Crystal, Space group, Theory, Energy of mixing from HgSe and HgS in the F-43m structure [meV/atom]
ordered HgSe0.25S0.75, P-43m, AM05, 4.748